Within PBEsol on HSE06 bands with spin–orbit coupling, GaAl2N3 (space group I-4m2, No. 119) is found to have a one-third of the trace of the electron mobility tensor at room temperature of 517.4 cm²/Vs, a basal-plane electron mobility at room temperature of 474.1 cm²/Vs, an electron mobility along the c axis at room temperature of 604.2 cm²/Vs, a directionally averaged hole mobility at room temperature of 43.19 cm²/Vs, a hole mobility perpendicular to the c axis at room temperature of 46.57 cm²/Vs and a μ_h,c (300 K) of 36.43 cm²/Vs. zinc-blende ZnSe (at 2 GPa) was studied in PBEsol on HSE06 bands with spin–orbit coupling, where its one-third of the trace of the electron mobility tensor at room temperature equals 842.2 cm²/Vs and its directionally averaged hole mobility at room temperature equals 88.33 cm²/Vs. In experiments on ZnSe (F-43m), the hole mobility is 28 cm²/(V s) (300 K, undoped). In experiments on ZnSe (sphalerite, F-43m) at ambient pressure, the electron mobility is 540 cm²/(V s) (298 K).